Calculated properties

formula; space group; theory; resistivity times mean free path along worst axis [×10⁻¹⁶ Ω m²]
Ni1 Pd2 Te2; Ibam, no. 72; r2SCAN meta-GGA; 19.2